Q: What does r²SCAN+rVV10 give for the Mo/o-HfO₂/Mo stack in short circuit ((001)-oriented Pca2_1 film, (110)-oriented metal) (10 cation planes thick, bcc Mo strained to fit the film, abrupt single-domain model, polarization counted from cubic fluorite, at the interface that the polarization points away from) (remark: not checked against measurements)?
A: The N_contacts/A for O(film)–Mo(electrode) is 19.1 per nm², the smallest interatomic separation between film-side O and electrode-side Mo is 2.06 Å, the interatomic distance averaged over O(film)···Mo(electrode) contacts is 2.19 Å, the N_contacts/A for Hf(film)–Mo(electrode) is 28.0 per nm², the smallest interatomic separation between film-side Hf and electrode-side Mo is 2.94 Å and the interatomic distance averaged over Hf(film)···Mo(electrode) contacts is 3.43 Å.